DFT results

According to vdW-DF3-opt1, BePbSb2 [I-42d] has a cell volume per atom of 28.6 A^3/atom.